Calculated properties

At the HSE06 ΔSCF on r²SCAN+rVV10 geometries level, an F atom (bonded to Ta, and to Hf of the surface; F-Ta 2.05 Å, F-surface Hf 2.13 Å) of intact adsorbed TaF5 on hydroxylated monoclinic HfO2(-111) surface (2.3 terminal OH/nm², 2.3 bridging OH/nm²) (adsorbate coverage of 0.76 per nm²) (remark: its lab check passed, but had no case like this; partly dissociated, with a bond stretched by over 18%; a bond of the surface opens) shows a core-level F 1s binding energy (from the vacuum level of the adsorbate-free surface, calibrated to one measured line) of 690.80 eV.